Simulation summary

At the ωB97M-V/SMD//B3LYP-D4 with no outer waters level, the aqueous [Cu(C₄H₂O₄)(H₂O)₂]⁻ ion (T-shaped, singlet, ligand bound by 1 carboxyl O; ligand, in any protonation state: maleate) shows a partial charge on Cu from IAO population analysis of 0.72 e, an intrinsic atomic orbital charge on the maleate ligand of -1.77 e, an IAO group charge averaged over the water ligands of 0.03 e and a max q_IAO(H) of 0.441 e.